* NbCo2B (space group #14), (011) face, Co termination above B: r2SCAN work function φ 4.59 eV